{"compound": "Zr6AlO (zirconium aluminum oxide)", "space_group": "R-3, no. 148", "system": "(11-20) surface, film thickness 12.5 Å", "method": "DFT-PBEsol", "surface energy [J/m²]": 2.05}
{"compound": "YVGe", "space_group": "P4/nmm", "system": "(100) surface, 3.9 Å film", "method": "DFT-r2SCAN", "surface energy [J/m²]": 1.68}
{"compound": "Ca-Mg compound Ca4Mg", "space_group": "I4/m, no. 87", "system": "(101) surface, film thickness 11.1 Å", "method": "MEAM (force field)", "surface energy [J/m²]": 0.55}
{"compound": "TaV2N", "space_group": "C2/m", "system": "(010) surface, 6.5 Å film", "method": "TM", "remark": "doubtful: it includes the strain energy of another functional's geometry", "surface energy [J/m²]": 2.73}
{"compound": "SrAg2GaSi (strontium silver gallium silicide)", "space_group": "I4mm, no. 107", "system": "(100) surface, film thickness 8.9 Å", "method": "vdW-DF2", "remark": "doubtful: it includes the strain energy of another functional's geometry", "surface energy [J/m²]": 0.79}
{"compound": "CoPTe", "space_group": "P21/c", "system": "(010) surface, 5.8 Å film", "method": "PET-OMat-S (machine-learned potential)", "surface energy [J/m²]": 0.84}
{"compound": "Sc4Rh3Cu", "space_group": "P4/mmm", "system": "(110) surface, 4.5 Å film", "method": "DFT-PBEsol", "surface energy [J/m²]": 1.53}
{"compound": "Zr4VCN4", "space_group": "I4mm, no. 107", "system": "(110) surface, film thickness 6.8 Å", "method": "r2SCAN+rVV10", "remark": "doubtful: it includes the strain energy of another functional's geometry", "surface energy [J/m²]": 1.79}
{"compound": "Pd2NiAu", "space_group": "R-3m", "system": "(10-10) surface, 7.9 Å film", "method": "MACE-MPA-0 (machine-learned potential)", "surface energy [J/m²]": 1.30}
{"compound": "V-Cu compound VCu2", "space_group": "P6/mmm, no. 191", "system": "(10-10) surface, film thickness 14.3 Å", "method": "optB86b-vdW", "remark": "doubtful: it includes the strain energy of another functional's geometry", "surface energy [J/m²]": 2.58}
{"compound": "La2AgCu", "space_group": "Pmn21", "system": "(100) surface, 7.0 Å film", "method": "BLYP", "remark": "doubtful: it includes the strain energy of another functional's geometry", "surface energy [J/m²]": 0.79}
{"compound": "Y2PtSi (yttrium platinum silicide)", "space_group": "Amm2, no. 38", "system": "(010) surface, film thickness 7.9 Å", "method": "PET-OMAD-S (machine-learned potential)", "surface energy [J/m²]": 1.28}